Simulation summary

Within r²SCAN, Y4GaSbN (Cmcm) is found to have a mean Bader charge (Y) of 1.59 e, a mean Bader charge (Ga) of -2.28 e, a mean Bader charge (Sb) of -2.08 e and a mean Bader charge (N) of -2.02 e.

Within r²SCAN, Ca2ScIn3 (Cmmm) is found to have a mean Bader charge (Ca) of 1.30 e, a mean Bader charge (Sc) of 1.38 e and a mean Bader charge (In) of -1.32 e.

Cu2NiTi3(PO4)6 (P1) was studied in r²SCAN+U, where its mean Bader charge (Cu) equals 1.39 e, its mean Bader charge (Ni) equals 1.47 e, its mean Bader charge (Ti) equals 2.48 e, its mean Bader charge (P) equals 3.90 e and its mean Bader charge (O) equals -1.46 e.

Within r²SCAN, TiCoSi (Pnma) is found to have a mean Bader charge (Ti) of 1.44 e, a mean Bader charge (Co) of -0.81 e and a mean Bader charge (Si) of -0.62 e.

Within r²SCAN, Rh2IrGa4 (Cmmm) is found to have a mean Bader charge (Rh) of -0.72 e, a mean Bader charge (Ir) of -1.11 e and a mean Bader charge (Ga) of 0.64 e.

Y2Ru2Si2C (C2/m) was studied in r²SCAN, where its mean Bader charge (Y) equals 1.73 e, its mean Bader charge (Ru) equals -0.82 e, its mean Bader charge (Si) equals -0.29 e and its mean Bader charge (C) equals -1.24 e.

CsMg4SbAs2 (P4/mmm) was studied in r²SCAN+rVV10, where its mean Bader charge (Cs) equals 0.78 e, its mean Bader charge (Mg) equals 1.57 e, its mean Bader charge (Sb) equals -2.52 e and its mean Bader charge (As) equals -2.27 e.

NaAg3S2 (Fd-3m) was studied in r²SCAN, where its mean Bader charge (Na) equals 0.86 e, its mean Bader charge (Ag) equals 0.31 e and its mean Bader charge (S) equals -0.89 e.

Within r²SCAN, Sc3Zn2Al (Cmmm) is found to have a mean Bader charge (Sc) of 1.39 e, a mean Bader charge (Zn) of -1.41 e and a mean Bader charge (Al) of -1.36 e.

ScTa4Mn5 (P4/mmm) was studied in r²SCAN, where its mean Bader charge (Sc) equals 1.24 e, its mean Bader charge (Ta) equals 0.62 e and its mean Bader charge (Mn) equals -0.75 e.

Within r²SCAN, LaPd2In5 (Immm) is found to have a mean Bader charge (La) of 1.57 e, a mean Bader charge (Pd) of -1.03 e and a mean Bader charge (In) of 0.10 e.

Rb3GdSi2O7 (P63/mmc) was studied in r²SCAN, where its mean Bader charge (Rb) equals 0.85 e, its mean Bader charge (Gd) equals 2.23 e, its mean Bader charge (Si) equals 3.31 e and its mean Bader charge (O) equals -1.63 e.